Simulation summary

ordered KI0.75Cl0.25 [Pm-3m, #221] / DFT (PBEsol) (remark: doubtful: the cell and its end members may not have kept one structure) / excess enthalpy over a mechanical mixture of Fm-3m KCl and Fm-3m KI: 33.56 meV/atom